Simulation summary

Br1 Ge2 P1 in Pmn21, 2D sheet, 1 layer; HSE06@PBE; calculated lowest direct bandgap 1.751 eV
Ge1 N8 Si5 in Pm; GGA-PBEsol; length of lattice vector a 7.678 Å; lattice parameter b 2.939 Å; unit-cell parameter c 7.701 Å; density ρ 3.580 g/cm³; average nearest-neighbour interatomic distance 1.742 Å; lattice angle β of the conventional cell 119.8 °
As1 Ga2 N1 in P3m1; GGA-PBE; D(E) averaged from about 0.4 eV below to about 0.4 eV above EF 0.102 states/eV per atom
titanium hydride, (111)-oriented film, about 10 Å thick, with Br for the outermost H; LDA; vacuum work function 3.68 eV
Mg3 S1 Te2 in P3m1, (11-20)-oriented surface, 4.4 Å film; PBE+D4; valence band maximum below the vacuum level 5.92 eV
Ge1 O4 Si1 in P21/c, (001)-oriented surface, 9.4 Å film; GGA-PBEsol; valence band maximum below the vacuum level 7.03 eV
Hf1 S1 Si1 in P4/nmm, (100)-oriented surface, 8.8 Å film; WC (remark: doubtful: it includes the strain energy of another functional's geometry); surface energy per unit area 1.87 J m⁻²
zinc-blende gallium nitride in F-43m, (110)-oriented surface, 9.7 Å film; GGA-PBE; calculated VBM–CBM gap 1.47 eV; vs observed: bulk GaN (zincblende, F-43m): band gap = 3.3 eV (0 K)
bismuth oxyselenide in I4/mmm, O_{i} (q = 0), 25-atom cell; GGA-PBE; calculated largest spacing between adjacent energy levels near the Fermi level 0.378 eV; calculated HOMO-LUMO energy gap ΔEHL 0.378 eV
2H-aluminum phosphide, (10-10)-oriented surface, 16.7 Å film; AM05; valence band maximum below the vacuum level 5.52 eV
YAlO3 in R-3c, (11-20) surface, 10.6 Å film; RPBE; valence band maximum below the vacuum level 6.22 eV
Cl2 I1 Li3 in I4/mmm, (100)-oriented surface, 3.9 Å film; PET-OMAD-S (machine-learned potential); surface energy per unit area 0.14 J m⁻²
Ge2 S1 Se1, 2D sheet; HSE; valence band maximum below the vacuum level 4.52 eV
ε-cobalt monosilicide, Co_{Si} (q = 0), 32-atom cell; GGA-PBE; maximum displacement of a host atom from its unrelaxed position 0.111 Å
Al3 As3 Ga2 P2 in Imm2; GGA-PBE; reciprocal of the direction-averaged inverse hole effective mass 0.336 m₀
Ga19 Pb1 Pd4 in P4/m; GGA-PBEsol; length of lattice vector a 6.445 Å; unit-cell parameter c 10.16 Å